Simulation summary

## NH-decorated O vacancy near the interface of amorphous Al2O3 on a β-Ga2O3(-201) substrate, 1.1 Å deep in a-Al2O3, measured from interface 1
HSE results
remark: one site in one model; the passivant doesn't stay bonded at the defect; this method missed its lab check
isotropic 14N hyperfine splitting constant of the atom bearing the most spin density, in the +3 charge state: 31.4 MHz

## titanium nitride, Ni–vacancy defect pair (Ni_Ti–V_Ti), in the lowest-lying minimum on its diffusion path
RPBE results
remark: not checked against measurements
relaxation volume: -2.1 Å3

## Ca-Ti co-doped wurtzite AlN with 8.33% Ca and 8.33% Ti on the cation sites, ε = 0% (biaxial), (0001) film, Al40Ca4Ti4N48 SQS supercell, collective wurtzite-to-wurtzite inversion via the layered-hexagonal geometry
r²SCAN results
remark: not checked against measurements
ΔEsw (switching barrier): 373.2 meV per formula unit
E_reversed − E_initial (dopants fixed in place): 15.2 meV per formula unit
½ΔP on switching, c-axis component: 126.7 μC/cm2

## α-cristobalite SiO2(101) with 4.9 Q³ silanols/nm², Cl atom (in Cl3H2NW; bonded to W; one of 3 alike) of the adsorbed product of the step O-WCl4* + NH3 → O-WCl3(NH2)* + HCl (earlier: WCl5 binds at O-H and loses Cl as HCl), θ = 0.61 nm⁻²
r²SCAN ΔSCF on r²SCAN+rVV10 geometries results
remark: not checked against measurements; the product may have lower forms
Cl 2p3/2 XPS chemical shift referenced to the Cl atom bonded to H in the free HCl molecule: -3.03 eV
initial-state contribution to the Cl 2p3/2 core-level shift relative to Cl bonded to H in gas-phase HCl: -0.61 eV
final-state effect on the Cl 2p3/2 core-electron binding energy shift from Cl bonded to H in gaseous HCl: -2.42 eV

## gas-phase conversion of W(NH2)Cl4 to W(NH2)2Cl3 via protonolysis by NH3 with release of HCl
PW6B95-D3(BJ)//ωB97X-D3(BJ) results
remark: the same calculation in ωB97M-V missed its lab check on activation energies; strong spin-orbit coupling is left out
298 K activation enthalpy for the doublet channel measured from the separated-reactant asymptote: 26.9 kJ mol⁻¹

## ordered Hf0.5Zr0.5O2 [Pc, No. 7], Al–Al defect pair (Al_Hf–Al_Hf), polar orthorhombic phase, Hf and Zr in alternate (001) planes, charge -1, spin 1/2, about C1 symmetry, nucleus: Al with 6 O at 1.86 to 2.03 Å, part of the defect, 1.86 Å from the atom with the most spin
HSE results
remark: this charge is never the stable one; the isotropic part lacks core polarization
smallest-magnitude principal value of the ²⁷Al hyperfine tensor: -28.2 MHz
aluminum-27 A-tensor principal value ranked second by magnitude: -32.1 MHz
largest-magnitude principal component of A(²⁷Al): -32.3 MHz

## anatase titanium dioxide [I4_1/amd, No. 141], Ti-site vacancy (V_Ti), total spin moment of 2 μB in the 0 charge state and 1 μB in the -1 charge state, with a metastable structure in the -1 charge state
DD-r²SCAN results
remark: one charge is never the lowest (negative U)
(0/-1) level relative to the valence band maximum: 2.31 eV
(0/-1) level's depth below the conduction band minimum: 1.66 eV

## initially bare Ge(100), with buckled dimers (p(2×2)), after adsorbing 4.7 I per nm², 1.28 nm² cell
r²SCAN+rVV10 results
remark: this method missed its lab check on level shifts
shift of the vacuum level from the unmodified surface, relative to the potential deep in the slab: 0.61 eV

## CaAu2 [Imma], (100) top surface, current along [010], single crystal with fully diffuse surfaces
r²SCAN + a Boltzmann size-effect model results
remark: not checked against measurements; its bulk resistivity comes from a calculation that missed its lab check
thin-film resistivity at 295 K and 5 nm thickness: 30.6 μΩ-cm
thin-film resistivity at 295 K and 10 nm thickness: 24.5 μΩ-cm
thin-film resistivity at 295 K and 20 nm thickness: 21.1 μΩ-cm

## H-precovered InN(0001), reaction site excepted, reaction NH2* + H* → NH3(g) (recombinative desorption) at two neighbouring top atoms (In-NH2 and In-H), H on 3 of every 4 surface atoms, 1.30 nm² slab cell
transition-state theory on r²SCAN+rVV10 results
remark: this method missed its lab check on barriers; the surface rearranged as it relaxed
log k (base 10, s⁻¹), 400 °C: 4.2
log k (base 10, s⁻¹), 550 °C: 6.0
log k (base 10, s⁻¹), 700 °C: 7.2

## amorphous InGaZnO4 generated with a cooling rate of 3 K/ps, O atom (neighbours Ga at 1.92 Å (which has 5 O), Zn at 1.97 Å (3 O), In at 2.30 Å (5 O), In at 2.37 Å (6 O); 3.67 Å from the defect) at an O vacancy (charge +2; the missing O was bonded to 1 In, 1 Ga and 1 Zn; nearest metals Zn at 2.3 Å, Zn at 2.8 Å, Ga at 3.0 Å, Ga at 3.0 Å and In at 3.2 Å)
r²SCAN with a full core hole results
remark: such values missed their lab check; a learned potential made the glass
change in oxygen K-edge X-ray absorption onset energy from that of the same atom without the defect: 0.21 eV
change in oxygen K-edge X-ray absorption centroid energy from that of the same atom without the defect: -0.13 eV

## hydroxylated bixbyite Y2O3(111), with 3.1 bridging OH per nm², band of the antisymmetric Si-C stretch of CH3 bonded to Si (mixed with the rock of CH3 bonded to Si; 2 modes per cell) at the reacting site after the step O-H* + SiMe3(NMe2) → O-SiMe3* + HNMe2, 1.9 nm² cell
r²SCAN+rVV10 results
remark: the product may have lower forms
mean length of the bonds involved in the stretch: 1.876 Å
bond-parallel Cartesian force constant k∥ between the two bonded atoms: 14.1 eV/Å²
contribution of the assigned motion to the band: 55 %

## reaction Al(N(CH3)2)3* → Al(N(CH3)2)2* + N(CH3)2* on Al/Sc-terminated Al3Sc(111) precovered with 3.4 N(CH3)2 per nm², in-plane cell area 2.03 nm²
RPBE//rev-vdW-DF2 results
remark: the layer rearranges into a higher form than its reference, and a lower one may exist; it binds differently on the clean surface
difference in gas-referenced transition-state energy between the covered and clean surfaces (covered − clean): 2.50 eV

## GaP [F-43m], recoiling Ga atom, bonded to 4 P, 144-atom cell at 0 K, kicked about 3° off [-1-1-1], 68° from pointing at a bonded neighbour, on a line that passes 2.1 Å from the P atom 4.0 Å ahead, one trajectory after a recoil of 9.95 eV
r²SCAN molecular dynamics results
ΔE_pot at 58.98 fs (relative to the pristine crystal): 6.15 eV
ΔE_pot at 87.47 fs (relative to the pristine crystal): 7.19 eV
ΔE_pot at 129.21 fs (relative to the pristine crystal): 8.09 eV
ΔE_pot at 197.04 fs (relative to the pristine crystal): 8.35 eV
ΔE_pot at 290.95 fs (relative to the pristine crystal): 8.08 eV
ΔE_pot at 437.05 fs (relative to the pristine crystal): 7.81 eV

## amorphous InGaZnO4 with an amorphous SiO2 overlayer, O atom (bonded to 2 Ga at 1.81 to 1.85 Å and 2 Zn at 2.18 to 2.27 Å; 3.3 Å from the defect's centre; 3.5 Å into the amorphous InGaZnO4 from the interface) at an O vacancy with added Cl (charge +1; 2.5 Å into the amorphous InGaZnO4 from the interface) in a stack
PBEsol ΔSCF on HSE06 geometries results
remark: atoms' shifts narrowly missed their lab check; one small model of the interface; includes a wider rearrangement of the stack
O 1s XPS peak shift toward higher binding energy from the average position inside the amorphous InGaZnO4 before the defect is introduced: 0.57 eV
initial-state contribution to the O 1s core-level shift relative to the mean line position inside defect-free amorphous InGaZnO4: 0.36 eV
ΔBE(O 1s), final-state component, w.r.t. avg. BE inside defect-free a-InGaZnO4: 0.21 eV

## rutile tin dioxide [P4_2/mnm, No. 136], Hg at the Sn position (Hg_Sn), charge +1, spin 1/2, about C2h symmetry, nucleus: Sn with 6 O at 2.04 to 2.13 Å, 3.88 Å from the atom with the most spin, mean of 2 alike
r²SCAN on HSE06 geometries results
spin-up minus spin-down electron count in the atom's Voronoi cell: 0.000 electrons